Calculated properties

Calculations on cubic AcAlO<sub>3</sub> (Pm-3m) with G0W0@r2SCAN (with r2SCAN's spin-orbit coupling added) yield a calculated excess of the least direct gap over the band gap by G0W0 with spin-orbit coupling of 0.00 eV.
Calculations on 2H-stannic sulfide with G0W0@r2SCAN (with r2SCAN's spin-orbit coupling added) yield a calculated excess of the least direct gap over the band gap by G0W0 with spin-orbit coupling of 0.40 eV.